Calculated properties

anisotropic Eliashberg theory in r2SCAN gives MoTc$_{3}$Zr$_{2}$ (P6$_{3}$/mmc, No. 194) (spin-orbit: if heavy) a T$_{c}$ (anisotropic Eliashberg, r2SCAN, any SOC correction included) of 19.2 K.
anisotropic Eliashberg theory in r2SCAN predicts that RbTcN2 (Cmce) (spin-orbit: if heavy) has a T$_{c}$ (anisotropic Eliashberg, r2SCAN, any SOC correction included) of 0.0 K.
anisotropic Eliashberg theory in r2SCAN predicts that B$_{2}$Be$_{3}$CoV$_{3}$ (P$\bar{6}$2m, No. 189) (spin-orbit: if heavy) has a T$_{c}$ (anisotropic Eliashberg, r2SCAN, any SOC correction included) of 8.8 K.
anisotropic Eliashberg theory in r2SCAN predicts that Al$_{3}$Zn (Pm$\bar{3}$m, No. 221) (spin-orbit: if heavy) has a T$_{c}$ (anisotropic Eliashberg, r2SCAN, any SOC correction included) of 1.3 K.
anisotropic Eliashberg theory in r2SCAN predicts that CuS2 (Pa-3) (spin-orbit: if heavy) has a T$_{c}$ (anisotropic Eliashberg, r2SCAN, any SOC correction included) of 1.6 K.
anisotropic Eliashberg theory in r2SCAN predicts that B$_{2}$LaRh$_{3}$ (P6/mmm, No. 191) (spin-orbit: if heavy) has a T$_{c}$ (anisotropic Eliashberg, r2SCAN, any SOC correction included) of 7.4 K.
anisotropic Eliashberg theory in r2SCAN predicts that Cu$_{3}$HSi (Pm$\bar{3}$m, No. 221) (spin-orbit: if heavy) has a T$_{c}$ (anisotropic Eliashberg, r2SCAN, any SOC correction included) of 3.0 K.
anisotropic Eliashberg theory in r2SCAN predicts that B$_{5}$CN$_{4}$ (Immm, No. 71) (spin-orbit: if heavy) has a T$_{c}$ (anisotropic Eliashberg, r2SCAN, any SOC correction included) of 0.0 K.
anisotropic Eliashberg theory in r2SCAN predicts that GaRu$_{2}$V (Fm$\bar{3}$m, No. 225) (spin-orbit: if heavy) has a T$_{c}$ (anisotropic Eliashberg, r2SCAN, any SOC correction included) of 0.0 K.
anisotropic Eliashberg theory in r2SCAN predicts that C$_{3}$NbTi$_{2}$ (P$\bar{3}$m1, No. 164) (spin-orbit: if heavy) has a T$_{c}$ (anisotropic Eliashberg, r2SCAN, any SOC correction included) of 3.3 K.
anisotropic Eliashberg theory in r2SCAN predicts that Mg2CoB6 (Pmma) (spin-orbit: if heavy) has a T$_{c}$ (anisotropic Eliashberg, r2SCAN, any SOC correction included) of 0.0 K.
anisotropic Eliashberg theory in r2SCAN predicts that BaGe$_{3}$Ru (I4mm, No. 107) (spin-orbit: if heavy) has a T$_{c}$ (anisotropic Eliashberg, r2SCAN, any SOC correction included) of 3.0 K.
anisotropic Eliashberg theory in r2SCAN gives CuH$_{9}$Li$_{3}$Pd$_{2}$ (P$\bar{3}$m1, No. 164) (spin-orbit: if heavy) a T$_{c}$ (anisotropic Eliashberg, r2SCAN, any SOC correction included) of 10.2 K.
anisotropic Eliashberg theory in r2SCAN predicts that Ti4N3 (Cmmm) (spin-orbit: if heavy) has a T$_{c}$ (anisotropic Eliashberg, r2SCAN, any SOC correction included) of 2.1 K.
anisotropic Eliashberg theory in r2SCAN gives ZnZr$_{2}$ (I4/mmm, No. 139) (spin-orbit: if heavy) a T$_{c}$ (anisotropic Eliashberg, r2SCAN, any SOC correction included) of 3.4 K.
anisotropic Eliashberg theory in r2SCAN predicts that Be5Al3B4 (P-43m) (spin-orbit: if heavy) has a T$_{c}$ (anisotropic Eliashberg, r2SCAN, any SOC correction included) of 0.0 K.